We ran RPA@r2SCAN on sodium lithium oxide (NaLiO2) [P-6m2, hexagonal] (remark: doubtful: it includes the strain energy of another functional's geometry) and found that its mixing enthalpy with respect to P-6m2 LiO and P-6m2 NaO is 175.2 meV per atom.